DFT results

fluorinated wurtzite ZnO(10-10) with 11.9 F per nm², F atom (bonded to 2 Zn of the surface) of reacted XeF2 (split into FXe (on O) and F (on Zn)), θ = 0.75 nm⁻² by r2SCAN+rVV10 (remark: the surface is metastable, as it has a lower form; other products may be lower) → distance from adsorbate F to the bonded surface Zn atom 2.08 angstrom, vertical distance above the highest heavy atom of the adsorbate-free surface -2.7 angstrom